According to r2SCAN, an O atom (bonded to 1 In, 1 Ga and 2 Zn; 2.90 Å from the defect) at an O vacancy holding two H (charge 0; as two H on metals; the missing O was bonded to 1 Ga and 3 Zn; nearest metals Ga at 1.6 Å, Zn at 2.1 Å, Zn at 2.2 Å, Zn at 2.7 Å and Zn at 3.4 Å) in amorphous InGaZnO_x (In/Ga/Zn molar ratio 1/3/6) (remark: not checked against measurements; a learned potential made the glass; with the core hole its sign may differ) has a ΔEB(O 1s, initial state) with respect to the pristine-film O average of 0.10 eV and an initial-state O 1s core-level binding energy shift relative to the same atom in the defect-free structure of 0.01 eV.